Computed values

r2SCAN on HSE06 geometries run on wurtzite gallium nitride, pair made of a native nitrogen interstitial and an iron-for-gallium substitution, charge +1, spin 5/2, about C1 symmetry, nucleus: N with 1 N at 1.25 Å, 1 Fe at 1.90 Å and 1 Ga at 1.91 Å, part of the defect, 1.9 Å from the atom with the most spin (remark: a state with opposed spins is lower; not HSE06's ground state) finished: ∫(ρ↑ − ρ↓) dV over the atom's Voronoi cell = 0.471 electrons
PBEsol on HSE06 geometries run on wurtzite aluminum nitride, pair made of a nitrogen vacancy and a hafnium-for-aluminum substitution, charge +1, spin 1/2, about Cs symmetry, nucleus: Al with 4 N at 1.87 to 1.90 Å, 5.34 Å from the atom with the most spin, mean of 2 alike finished: aluminum-27 nuclear quadrupole coupling eQV_zz/h = 1.77 MHz, ∫(ρ↑ − ρ↓) dV over the atom's Voronoi cell = 0.007 electrons
HSE06 ΔSCF on r2SCAN+rVV10 geometries run on bare (010) β-Ga2O3, O atom (in O2; bonded to O, and to Ga of the surface; accepting an H bond from O; one of 2 alike) of reacted H2O2 (split into O2 (on Ga) and 2 × H (on O)), adsorption density 0.73 nm⁻² (remark: its lab check passed, but had no case like this; the surface is metastable, as it has a lower form; other products may be lower; less sure, as electrons probably drifted into a level that the hole pulls down) finished: O 1s binding energy (referenced to the vacuum level of the adsorbate-free surface, calibrated to one measured line) = 537.58 eV, O 1s chemical shift referenced to the substrate's own O 1s line = 1.29 eV
RPBE run on regular arsenic-arsenic bond near the interface of Al2O3 with the arsenic-terminated (001) face of GaAs, 1.0 Å into the GaAs from interface 1, the upper As-terminated (001) face of GaAs against Al2O3, total charge 0, reaction: among the atoms of As-As + HF, a step that breaks As-H and forms As-H (remark: one path at one site in one model; not checked against measurements) finished: reaction energy ΔEr (EFS − EIS) = 0.49 eV
HSE06 (partly with r2SCAN force constants) + T-matrix and Boltzmann transport run on diamond-cubic germanium, substitutional sulfur impurity, 1E20 defects/cc, defect charge +2, free-carrier scattering off (remark: the same calculation in r2SCAN missed its lab check on dopants that give free carriers; from a small supercell, whose images affect the defect strongly) finished: κ_lat at room temperature with the defects modeled as pure mass disorder = 60.9 W/m·K, lattice thermal conductivity κL at room temperature including only the force-constant perturbation of the defect = 51.0 W/m·K
CCSD(T)//ωB97X-D3(BJ) run on gas-phase dissociative ionization e⁻ + MoO2Cl(NMe2) → MoO2Cl + NMe2⁺ (rearranged) + 2 e⁻ (remark: not checked against measurements; some of this molecule's thresholds have a large triples correction) finished: thermodynamic energy threshold E_thr at 0 K = 9.50 eV
HSE06 ΔSCF on r2SCAN geometries run on 2H-tungsten disulfide [#194], pair made of a tungsten vacancy and a sulfur vacancy, 2H polytype, at the measured lattice, charge -2, atom: S with 2 W at 2.34 to 2.38 Å, 2.4 Å from the defect (remark: such values missed their lab check, which had only other elements; the ground state's spin is unsure) finished: change in sulfur 2p binding energy from its perfect-crystal value = -2.16 eV
LAK on r2SCAN geometries run on amorphous ternary oxide containing gallium and zinc in a mole ratio of 1 to 2, Zn atom (bonded to 4 O; 3.88 Å from the defect) at interstitial H (charge -1; as a hydroxyl; nearest metals Zn at 2.4 Å, Zn at 2.4 Å, Ga at 2.5 Å, Zn at 2.9 Å and Zn at 3.1 Å) (remark: such values missed their lab check; a learned potential made the glass; metals trap two of the electrons, and in HSE06 such forms are almost never as stable as charge +1; includes a lasting rearrangement of the glass) finished: ⁶⁷Zn NMR quadrupolar coupling parameter C_Q = -23.8 MHz
PBEsol on HSE06 geometries run on HfZrO4 [Pc], C on O's site next to F on O's site, polar orthorhombic phase, Hf and Zr in alternate (001) planes, charge -2, spin 1/2, on the O site with 1 Hf and 2 Zr at a mean 2.11 Å and the O site with 2 Hf and 2 Zr at a mean 2.19 Å, about C1 symmetry, nucleus: Zr with 6 O at 2.11 to 2.43 Å and 1 F at 2.14 Å, with the most spin finished: ∫(ρ↑ − ρ↓) dV over the atom's Voronoi cell = 0.320 electrons
LAK with a full core hole on r2SCAN geometries run on amorphous ternary oxide containing indium and gallium in a mole ratio of 1 to 5, O atom (neighbours Ga at 1.87 Å (which has 4 O), Ga at 1.93 Å (4 O), Ga at 2.01 Å (4 O); 1.69 Å from the defect) at an O vacancy (charge +2; the missing O was bonded to 3 Ga; nearest metals Ga at 1.7 Å, Ga at 2.1 Å, Ga at 2.2 Å, Ga at 2.4 Å and Ga at 3.2 Å) (remark: such values missed their lab check; a learned potential made the glass) finished: O K-edge XAS onset shift vs. the same atom in the defect-free structure = 0.16 eV, ΔE_centroid (O K-edge XAS, relative to the same atom without the defect) = -0.72 eV
ωB97M-V/C-PCM//B3LYP-D4 run on the aqueous cleavage of the Si-Si bond of SiH2(SiH3)-SiH3 (a cluster model of silicon) by HF2⁻, no further explicit waters, etchant at 1 mol/L, associative path (remark: this method missed its lab check; the change with temperature is unreliable; with so few waters the barrier may be far off) finished: log₁₀(k_TST/s⁻¹) per bond (80 °C, [etchant] = 1 M) = 0.9
r²SCAN run on amorphous ternary oxide containing indium and zinc in a mole ratio of 5 to 1, O atom (bonded to 4 In; 3.25 Å from the defect) at interstitial H (charge -1; as H on metal; nearest metals In at 1.7 Å, In at 1.8 Å, In at 2.7 Å, Zn at 3.4 Å and Zn at 3.6 Å) (remark: not checked against measurements; a learned potential made the glass; usually not the lowest form at this charge; without the cell's charged background, about 0.2 eV higher per unit of positive charge; with the core hole its sign may differ) finished: initial-state ΔBE(O 1s) vs. the O mean in the defect-free film = 0.21 eV, initial-state contribution to the O 1s binding energy shift, referenced to the same atom with no defect present = -0.08 eV
HSE06-D3(BJ)//r2SCAN+rVV10 run on H-passivated InN(0001), except at the reaction site, reaction AlCl3(g) + NH2* → NH(AlCl2)* + HCl(g) (exchange with a surface group; the two bonds swap partners) at a surface In atom, H coverage of 3/4 monolayer, adjacent In-H group, surface supercell of 1.30 nm² (remark: not checked against measurements; a higher saddle may lie on the way; other bonds change too; the saddle covers only a later part of the step; the saddle covers only part of the step; the saddle may be that of another motion; the surface rearranged as it relaxed) finished: reverse reaction barrier measured from an intermediate = 0.71 eV
r2SCAN+rVV10 run on bixbyite (Ia-3) Y2O3 with a hydroxylated (111) face carrying bridging OH at an areal density of 3.1 nm⁻², O atom (in CHO2; bonded to C, and to 2 Y of the surface) of reacted HCOOH (split into CHO2 (on Y) and H (on O)), adsorption density 0.52 nm⁻² (remark: other products may be lower) finished: bond distance R(O–C) = 1.26 Å, shortest O(adsorbate)–Y(surface) bond length = 2.60 Å, length of the longest bond from oxygen to surface yttrium = 2.74 Å, vertical distance above the highest heavy atom of the adsorbate-free surface = 0.2 Å
r²SCAN run on non-crystalline In–Ga–Zn oxide with [In]:[Ga]:[Zn] = 5:1:6, O atom (bonded to 5 In; to 3 In without the defect; 2.55 Å from the defect) at an O vacancy with one H 2.4 Å away (charge -1; as H on metal; the missing O was bonded to 1 In and 2 Zn; the metals nearest to the vacant site are Zn at 1.5 Å, Zn at 1.6 Å, In at 2.4 Å, Zn at 2.8 Å and Zn at 2.9 Å) (remark: not checked against measurements; a learned potential made the glass; it may ionize in a larger cell; metals trap two of the electrons, and in HSE06 such forms are almost never as stable as charge +1; without the cell's charged background, about 0.2 eV higher per unit of positive charge; with the core hole its sign may differ) finished: initial-state ΔBE(O 1s) vs. the O mean in the defect-free film = -0.23 eV, initial-state contribution to the O 1s binding energy shift, referenced to the same atom with no defect present = 0.12 eV
HSE06 on r2SCAN geometries (VASP) run on cadmium selenide (CdSe) [#186], arsenic on a selenium site at an I2-type (0001) stacking fault, in the q = -1 charge state (remark: not checked against measurements; uncertain by about 0.01 eV from the potential step across the fault) finished: dopant segregation energy at the site closest to the fault plane, taken from the side of the polar fault with the lower dopant energy, negative values meaning segregation is favored = 0.014 eV, dopant segregation energy at the most favorable site near the fault, taken from the side of the polar fault with the lower dopant energy, negative values meaning segregation is favored = -0.004 eV
RPBE//r2SCAN+rVV10 run on hydroxylated α-cristobalite SiO2(101) with 4.9 single silanols per nm², reaction O-Co(iPr-amd)* + HCOOH → O-Co(O2CH)* + HiPr-amd (co-reactant's ligand exchange; following O-H* + Co(iPr-amd)2 → O-Co(iPr-amd)* + HiPr-amd; the grafted Co is bonded to one O and one OH of the surface; iPr-amd = N,N'-diisopropylacetamidinato), surface supercell of 1.63 nm² (remark: r2SCAN+rVV10 missed its lab check on barriers; a lower path may exist; the reference surface isn't in its lowest form; the reference surface relaxed to a lower form) finished: forward reaction barrier from the adsorbed state = 0.14 eV, TS energy vs. separated reactants = -0.06 eV, barrier for the back reaction of the adsorbed products = 0.80 eV, overall reaction barrier, maximum energy rise from any state to a subsequent state, including product desorption = 0.36 eV
RPBE//rev-vdW-DF2 run on reaction Co(tmeda)Cl2* → Co(CH3N(CH2)CH2CH2N(CH3)CH3)Cl2* + H* on Co/Si-terminated CoSi(100) precovered with 3.8 I per nm², 1.56 nm² cell, tmeda: tetramethylethylenediamine (remark: the search may have missed a lower arrangement of the layer; the clean surface was searched harder than the layer; it binds differently on the clean surface) finished: ETS(covered) − ETS(clean), both relative to the gas phase = 2.21 eV
r2SCAN+rVV10 run on Si(100)-(2×1), with one H on each dimer atom, gain peak (mostly the symmetric stretch of H bonded to Ru and Si) in the infrared difference spectrum (after less before, reacting groups only, field normal to the surface, 20 cm-1 line width) of the step Si-H* + Ru(EtCp)(dmpd) → Si-Ru(EtCp)* + Hdmpd (dmpd = 2,4-dimethylpentadienyl), 1.2 nm² cell (remark: not checked against measurements; the product may have lower forms) finished: gain in integrated IR intensity per cell, taken as that of one line of matching height = 8.9 km/mol
harmonic transition-state theory on RPBE//rev-vdW-DF2 run on dissociation of adsorbed PtI2 into adsorbed PtI and I on Pt(111) finished: log₁₀ of the forward rate constant kf (s⁻¹) at 200 °C = 8.7, log₁₀ of the forward rate constant kf (s⁻¹) at 300 °C = 9.3, log₁₀ of the forward rate constant kf (s⁻¹) at 400 °C = 9.8, lg(k_rev/s⁻¹) at 300 °C, site-normalised, unit coverages = 10.1
HSE06 on r2SCAN+rVV10 geometries run on antipolar orthorhombic (Pbca) HfO2 with Sc on 6.25% of the cation sites and compensating vacancies on 1.56% of the O sites, clamped to the polar phase's (001) plane at +2% biaxial strain, in its own lowest orientation, one quasi-random Hf30Sc2O63 cell (remark: not checked against measurements) finished: theoretical energy gap (counting any defect levels) = 5.2 eV
r²SCAN run on Ru diffusion along the coincidence interface of Rh(111) with β-Si3N4(0001), matched at 25:3 surface cells, rotated by 30°, Si3N4 strained by 2% and 2% (remark: this method missed its lab check; an idealized interface; not relaxed in its magnetic state) finished: solute segregation energy from the preferred site in bulk rhodium (negative for binding) = -0.07 eV
LDA run on monoclinic ZrO2, space group P21/c, doped with potassium (6.25% of cation sites) and containing 4.69% compensating oxygen vacancies, no applied stress, one SQS realization with cell contents Zr30K2O61 (remark: not checked against measurements; a more distorted form of the stress-free polar phase is lower) finished: total energy difference with respect to the polar Pca2_1 polymorph = -23.0 meV per formula unit
r2SCAN on r2SCAN+rVV10 geometries run on unsupported (001) nanosheet comprising 6 cationic layers of m-ZrO2 (P21/c), 2×1 in-plane supercell, bare slab, 1 Ca replacing Zr plus 1 O vacancy in a 54 Å² cell, dopants in the film's middle layers (remark: not checked against measurements; the doped film is only metastable) finished: solution energy per Ca, taking up rock-salt CaO and giving off monoclinic ZrO2 = 1.091 eV per Ca, unsigned change in vacuum-level step relative to the undoped film = 0.44 eV
r²SCAN run on α-quartz GeO2 [P3121], Al on Ge's site next to interstitial H, charge 0, atom: O with 1 H at 0.99 Å, 1 Ge at 1.82 Å and 1 Al at 1.89 Å, 1.0 Å from the defect finished: ground-state partial charge on oxygen from Bader analysis = -1.38 e, O Bader charge variation ΔQ with respect to the perfect lattice = -0.12 e
r2SCAN+rVV10 run on hexagonal La2O3(0001) hydroxylated to 10.0 OH groups/nm², C atom (in C2H5Al; bonded to 2 H, C and Al) of the adsorbed product of the step O-H* + O-AlEt2* → (O)2AlEt* + C2H6 (earlier: AlEt3 monomer binds at O-H and loses Et as C2H6), adsorption density 0.83 nm⁻² (remark: one of several forms of this termination; the surface is metastable, as it has a lower form; the product may have lower forms) finished: bond distance R(C–H) = 1.10 Å, bonded C–C distance = 1.54 Å, bond distance R(C–Al) = 1.97 Å, vertical distance above the highest heavy atom of the adsorbate-free surface = 2.3 Å
r2SCAN+rVV10 run on an O vacancy near the interface of SiO2 on the polar faces of 4H-SiC, 5.2 Å into the amorphous SiO2 from interface 1, the Si face, (0001), of 4H-SiC against SiO2, total charge 0, reaction: Si-Si + a free H atom → Si• + H-Si, or a bridge of H (remark: one path at one site in one model; the start is hardly a minimum; not checked against measurements) finished: initial-state total energy relative to the neutral site and atomic H in vacuum = -0.14 eV
rev-vdW-DF2 run on surface reaction SiH4_ad → SiH3_ad + H_ad on Si-terminated WSi2(112) (tetragonal phase) in the presence of 14.5 coadsorbed O per nm², A = 1.24 nm² (remark: this method missed its lab check on clean surfaces' barriers; the surface itself rearranges; the layer has a lower arrangement that the search missed; the barrier may be too high, as the path starts above the reactants' lowest state; the layer rearranges into a higher form than its reference, and a lower one may exist; may include a further rebuilding of the surface) finished: ETS − EIS, with the adsorbed reactant as initial state = 2.16 eV
r²SCAN run on zinc-blende gallium arsenide [#216], pair made of a magnesium-for-gallium substitution and an arsenic-on-gallium antisite, global-minimum configuration found for each charge state finished: relaxation volume of the defect with charge 0 = 14.6 Å³, (dE_f/dε_∥)_min over orientations, (001) biaxial strain, tension positive, q = 0 = -76 meV/%, biaxial strain coefficient of the defect formation energy ((001) plane, tensile positive), highest value over all orientations, charge state 0 = -75 meV/%, strain derivative of the defect formation energy for uniaxial stress along [110] (tensile strain positive), charge state 0, minimum over defect orientations = -49 meV/%, dE_f/dε for uniaxial stress ∥ [110] (ε > 0 in tension, q = 0, max. over orientations) = -25 meV/%
r2SCAN+rVV10//rev-vdW-DF2 run on CH3OH* → CH3* + OH* on Mo(110) precovered with 6.2 I atoms/nm², A = 1.12 nm² (remark: the same calculation in rev-vdW-DF2 missed its lab check on clean surfaces' barriers; only an estimate, as no saddle converged) finished: ETS − EIS, with the adsorbed reactant as initial state = 1.07 eV, reverse activation barrier from the separately adsorbed products = 2.40 eV, transition-state energy relative to the gas-phase reactant = 0.46 eV, ETS(covered) − ETS(clean), both relative to the gas phase = 0.28 eV
r²SCAN run on amorphous Ga-Zn oxide (Ga:Zn = 1:1), O atom (bonded to 1 Ga and 2 Zn; 3.14 Å from the defect) at interstitial H (charge -1; as H on metal; nearest metals Zn at 1.6 Å, Zn at 1.7 Å, Ga at 3.2 Å, Ga at 3.2 Å and Ga at 3.5 Å) (remark: such values missed their lab check; a learned potential made the glass; usually not the lowest form at this charge; includes a lasting rearrangement of the glass) finished: ¹⁷O quadrupole coupling constant (C_Q) = 4.97 MHz, asymmetry parameter η of the electric field gradient tensor = 0.62
rev-vdW-DF2 run on SiH3OC(CH3)(CHC(CH3)(O)) on Ir(100) (remark: this method missed its lab check; a lower, chelated state may have been missed) finished: adsorbate binding energy (negative = attractive) = -2.09 eV, formation energy ΔEf with respect to gaseous CH4, H2O, SiH4 and H2 = 3.06 eV